harmonic transition-state theory on r2SCAN+rVV10//rev-vdW-DF2 predicts that the elementary step NH3(ads) + I(ads) → NH2(ads) + HI(ads) on tetragonal MoSi2(112) with Si termination (remark: the same calculation in rev-vdW-DF2 missed its lab check on barriers) has a log10 of the site-normalized backward rate constant in s⁻¹ at unit coverages, 300 °C of 12.2.
harmonic transition-state theory on RPBE//rev-vdW-DF2 predicts that splitting of chemisorbed SiCl2F2 into adsorbed SiCl2F and a fluorine adatom on Si-terminated WSi2(112) with the tetragonal structure has a log10 of the site-normalized backward rate constant in s⁻¹ at unit coverages, 300 °C of -9.9 and a base-10 logarithm of the reactive sticking coefficient at 300 °C of -18.2.
harmonic transition-state theory on rev-vdW-DF2 predicts that the reaction Hf(N(CH3)2)2N* → Hf(N(CH3)2)N* + N(CH3)2* on Hf/N-terminated HfN(100) (remark: this method missed its lab check on barriers; the program warned about an electronic state; the saddle has no imaginary mode on a rigid slab) has a log10 of the site-normalized backward rate constant in s⁻¹ at unit coverages, 300 °C of 8.1.
harmonic transition-state theory on rev-vdW-DF2 gives dissociation of adsorbed OH into H* and O* on Rh(111) at an O precoverage of 9.9 nm⁻² (1.01 nm² cell) (remark: this method missed its lab check on clean surfaces' barriers; the layer rearranges into a higher form than its reference, and a lower one may exist; the search may have missed a lower arrangement of the layer; the products may have a lower form, or attract) a log10 of the site-normalized backward rate constant in s⁻¹ at unit coverages, 300 °C of 8.8.
harmonic transition-state theory on optB88-vdW//rev-vdW-DF2 predicts that the reaction COH* → OH* + C* on Sc/Si-terminated ScSi(010) (axes c < a < b) (remark: the same calculation in rev-vdW-DF2 missed its lab check on barriers; no saddle, as the path falls straight to the products) has a log10 of the site-normalized backward rate constant in s⁻¹ at unit coverages, 300 °C of -2.3.
harmonic transition-state theory on optB88-vdW//rev-vdW-DF2 predicts that hfac* + NH3* → Hhfac* + NH2* on Ir(111) (Hhfac: hexafluoroacetylacetone (enol), hfac: hexafluoroacetylacetonate) (remark: the same calculation in rev-vdW-DF2 missed its lab check on barriers) has a log10 of the site-normalized backward rate constant in s⁻¹ at unit coverages, 300 °C of 10.0.
harmonic transition-state theory on RPBE//rev-vdW-DF2 predicts that the loss of CH3 from AlH(CH3)2* to give AlH(CH3)* + CH3* on Al-terminated θ-CuAl2(001) already covered by 6.8 CH3 per nm² (1.46 nm² cell) (remark: the surface itself rearranges; the layer rearranges into a higher form than its reference, and a lower one may exist; the saddle has no imaginary mode on a rigid slab) has a log10 of the site-normalized backward rate constant in s⁻¹ at unit coverages, 300 °C of 9.6.
harmonic transition-state theory on r2SCAN+rVV10//rev-vdW-DF2 predicts that the reaction Co(iPr-amd)2* → Co(iPr-amd)* + iPr-amd* on Co/Si-terminated CoSi(100) (iPr-amd: N,N'-diisopropylacetamidinate) (remark: the same calculation in rev-vdW-DF2 missed its lab check on barriers; the energy of spin polarization is rev-vdW-DF2's; may be off by tenths of an eV, from the treatment of spin; may be bound too weakly, as this method favours another spin; the barrier may be far too high, as the path may not begin at the reactant's lowest pose; only an estimate, as no saddle converged; the slab's lower magnetic state isn't used) has a log10 of the site-normalized backward rate constant in s⁻¹ at unit coverages, 300 °C of -9.0.
harmonic transition-state theory on r2SCAN+rVV10//rev-vdW-DF2 predicts that I atom transfer from adsorbed SiH2I to the Si-terminated TaSi2(10-12) surface, leaving SiH2* (remark: the same calculation in rev-vdW-DF2 missed its lab check on barriers; the surface itself rearranges) has a log10 of the site-normalized backward rate constant in s⁻¹ at unit coverages, 300 °C of 3.9.
harmonic transition-state theory on r2SCAN+rVV10//rev-vdW-DF2 gives the reaction HCl* + O* → OH* + Cl* on Mo/N-terminated β-Mo2N(001) (remark: the same calculation in rev-vdW-DF2 missed its lab check on barriers; no saddle, as the path falls straight to the products) a log10 of the site-normalized backward rate constant in s⁻¹ at unit coverages, 300 °C of -0.5.
harmonic transition-state theory on r2SCAN+rVV10//rev-vdW-DF2 predicts that the reaction TiCp2* → Ti(cyclo[CCHCHCHCH])(Cp)* + H* on Al-terminated Al3Ti(110) (remark: the same calculation in rev-vdW-DF2 missed its lab check on barriers; the barrier may be too low, as DFT didn't follow the whole path) has a log10 of the site-normalized backward rate constant in s⁻¹ at unit coverages, 300 °C of 2.9.
harmonic transition-state theory on optB88-vdW//rev-vdW-DF2 gives the reaction SiHCH3* → SiCH3* + H* on Ru(0001) (remark: the same calculation in rev-vdW-DF2 missed its lab check on barriers) a log10 of the site-normalized backward rate constant in s⁻¹ at unit coverages, 300 °C of 11.0.
harmonic transition-state theory on optB88-vdW//rev-vdW-DF2 predicts that amidinate ligand transfer to the Al/Ir-terminated IrAl(110) surface (AlH(Me-amd)* → AlH* + Me-amd*) (Me-amd: N,N'-dimethylacetamidinate) (remark: the same calculation in rev-vdW-DF2 missed its lab check on barriers) has a log10 of the site-normalized backward rate constant in s⁻¹ at unit coverages, 300 °C of 10.7.
harmonic transition-state theory on r2SCAN+rVV10//rev-vdW-DF2 gives the surface reaction MoHOCl2_ads → MoOCl2_ads + H_ads on single-crystal Mo(110) (remark: the same calculation in rev-vdW-DF2 missed its lab check on barriers; only an estimate, as no saddle converged) a log10 of the site-normalized backward rate constant in s⁻¹ at unit coverages, 300 °C of 11.4.
harmonic transition-state theory on RPBE//rev-vdW-DF2 predicts that the surface reaction Al(CH3)(ads) + H(ads) → Al(ads) + CH4(ads) on Al-terminated RuAl(100) has a log10 of the site-normalized backward rate constant in s⁻¹ at unit coverages, 300 °C of -4.5.
harmonic transition-state theory on RPBE//rev-vdW-DF2 gives the elementary step SiHI3* → SiI3* + H* at the Ni/Si-terminated (111) surface of NiSi (remark: further bonds break past the saddle) a log10 of the site-normalized backward rate constant in s⁻¹ at unit coverages, 300 °C of -0.3 and a base-10 logarithm of the reactive sticking coefficient at 300 °C of -8.6.
harmonic transition-state theory on r2SCAN+rVV10//rev-vdW-DF2 predicts that splitting of chemisorbed SiHCl3 into adsorbed SiCl3 and a hydrogen adatom on Si-terminated C54-type TiSi2(111) (remark: the same calculation in rev-vdW-DF2 missed its lab check on barriers; an earlier saddle may be higher; only an estimate, as no saddle converged) has a log10 of the site-normalized backward rate constant in s⁻¹ at unit coverages, 300 °C of 6.8 and a base-10 logarithm of the reactive sticking coefficient at 300 °C of -0.8.
harmonic transition-state theory on rev-vdW-DF2 predicts that *Al(CH3CH(CH2)CH3)2Cl → *Al(CH3CH(CH2)CH3)2 + *Cl on RhAl(110) (Al/Rh termination) (remark: this method missed its lab check on barriers) has a log10 of the site-normalized backward rate constant in s⁻¹ at unit coverages, 300 °C of 9.9 and a base-10 logarithm of the reactive sticking coefficient at 300 °C of 0.0.
harmonic transition-state theory on optB88-vdW//rev-vdW-DF2 gives AlH(CH3)2* dissociation to AlH(CH3)* and CH3* on Al–Sc-terminated Al3Sc(111) with an adlayer of 16.4 Al atoms nm⁻² (1.16 nm² cell) (remark: the same calculation in rev-vdW-DF2 missed its lab check on clean surfaces' barriers; the surface itself rearranges; an adsorbed state may be short-lived; counts from the reactant's rearranged layer) a log10 of the site-normalized backward rate constant in s⁻¹ at unit coverages, 300 °C of 3.9.
harmonic transition-state theory on r2SCAN+rVV10//rev-vdW-DF2 predicts that NH2(a) + O(a) → NH(a) + OH(a) on CoSi2(111) (Si-terminated) (remark: the same calculation in rev-vdW-DF2 missed its lab check on barriers) has a log10 of the site-normalized backward rate constant in s⁻¹ at unit coverages, 300 °C of 13.1.
harmonic transition-state theory on r2SCAN+rVV10//rev-vdW-DF2 gives the reaction SiH3SiH2SiH2* → SiH3SiH2* + SiH2* on Ni-terminated δ-Ni2Si(100) (axes b < a < c) (remark: the same calculation in rev-vdW-DF2 missed its lab check on barriers; a bond is so stretched that an adsorbate may be little more than its pieces; only an estimate, as no saddle converged) a log10 of the site-normalized backward rate constant in s⁻¹ at unit coverages, 300 °C of 5.0.
harmonic transition-state theory on RPBE//rev-vdW-DF2 predicts that the splitting of SiCl3CH3* into CH3* and SiCl3* on the Mo3Si(110) surface with silicon as the outermost layer (remark: only an estimate, as no saddle converged; further bonds break past the saddle) has a log10 of the site-normalized backward rate constant in s⁻¹ at unit coverages, 300 °C of -8.1 and a base-10 logarithm of the reactive sticking coefficient at 300 °C of -23.2.
harmonic transition-state theory on RPBE//rev-vdW-DF2 gives the reaction Si(CH3)3(OC(CF3)(CHC(CF3)(O)))* → hfac* + Si(CH3)3* on Cu(111) (hfac: hexafluoroacetylacetonate) a log10 of the site-normalized backward rate constant in s⁻¹ at unit coverages, 300 °C of -4.8 and a base-10 logarithm of the reactive sticking coefficient at 300 °C of -35.7.
harmonic transition-state theory on rev-vdW-DF2 gives the reaction Al(iPr-amd)Cl2* → AlCl2* + iPr-amd* on Al/Co-terminated CoAl(110) (iPr-amd: N,N'-diisopropylacetamidinate) (remark: this method missed its lab check on barriers) a log10 of the site-normalized backward rate constant in s⁻¹ at unit coverages, 300 °C of 11.3 and a base-10 logarithm of the reactive sticking coefficient at 300 °C of 0.0.
harmonic transition-state theory on rev-vdW-DF2 predicts that the reaction AlH(CH3)2Cl* + TiCl3* → Al(CH3)2Cl* + TiHCl3* on Al-terminated γ-TiAl(110) (remark: this method missed its lab check on barriers; the barrier may be far too high, as the path may not begin at the reactant's lowest pose; the path may not begin at the reactant's pose; no saddle, as the path falls straight to the products) has a log10 of the site-normalized backward rate constant in s⁻¹ at unit coverages, 300 °C of 4.4.
harmonic transition-state theory on RPBE//rev-vdW-DF2 predicts that the Co(CO)3(NO)* fragmentation step giving Co(CO)2(NO)* + CO* on an Co(0001) slab (remark: it probably has a faster way to split; no saddle, as the path falls straight to the products) has a log10 of the site-normalized backward rate constant in s⁻¹ at unit coverages, 300 °C of -0.8 and a base-10 logarithm of the reactive sticking coefficient at 300 °C of -6.6.
harmonic transition-state theory on optB88-vdW//rev-vdW-DF2 gives TaCl5(a) + Al(a) → TaCl4(a) + AlCl(a) on Al3Ta(110) (Al-terminated) (remark: the same calculation in rev-vdW-DF2 missed its lab check on barriers; the program warned about an electronic state; a lower path, on which other bonds change too, may exist) a log10 of the site-normalized backward rate constant in s⁻¹ at unit coverages, 300 °C of -0.2.
harmonic transition-state theory on optB88-vdW//rev-vdW-DF2 predicts that the reaction NbCp(CO)3* → NbCp(CO)2* + CO* on Si-terminated NbSi2(10-12) (remark: the same calculation in rev-vdW-DF2 missed its lab check on barriers; the barrier may be too low, as DFT didn't follow the whole path; the barrier may be far too high, as the path may not begin at the reactant's lowest pose; an earlier saddle may be higher) has a log10 of the site-normalized backward rate constant in s⁻¹ at unit coverages, 300 °C of 4.6.
harmonic transition-state theory on r2SCAN+rVV10//rev-vdW-DF2 gives the surface reaction WOCl4_ads → WOCl3_ads + Cl_ads on single-crystal W(110) (remark: the same calculation in rev-vdW-DF2 missed its lab check on barriers; it probably has a faster way to split; no saddle, as the path falls straight to the products) a log10 of the site-normalized backward rate constant in s⁻¹ at unit coverages, 300 °C of 1.9 and a base-10 logarithm of the reactive sticking coefficient at 300 °C of 0.0.